Calculated properties

At the rev-vdW-DF2 level, the reaction TiCl4* + SiCl3* → TiCl3* + SiCl4* on Si/Ti-terminated C54-TiSi2(131) (axes a < b < c) (remark: further bonds break past the saddle) shows a Ti-Cl distance in the transition state (breaking bond) of 3.59 Å, a Cl-Si distance in the transition state (forming bond) of 2.53 Å, a magnitude of the transition state's imaginary frequency (rigid slab) of 33 cm-1, a net Bader charge on the adsorbate in the transition state of -1.14 e and a zero-point correction to the forward barrier of 0.00 eV.